Within r2SCAN+rVV10, Mn at infinite dilution in rhombohedral bismuth [No. 166] (remark: it replaces Bi) is found to have an impurity solution energy relative to its pure element of 1.10 eV, a heat of solution ΔH_sol at the solubility limit of 1.20 eV, a volume change of the host lattice of -20.8 Å³ per solute atom and a magnetic moment m of the solute of 4.4 Bohr magnetons.
a wurtzite beryllium oxide(101̄0) slab [No. 186] (BeO-terminated, with BeO beneath, from the bulk band edges) was studied in hybrid DFT (HSE06), where its ionization potential (IP) equals 8.36 eV.
Within DFT (r2SCAN), Sr3CrTi2O9 [P-3m1] is found to have a mean atomic volume of 11.7 Å³/atom.
cubic GaV₄Se₈ was studied in DFT (r2SCAN), where its formation enthalpy equals -0.92 eV atom⁻¹.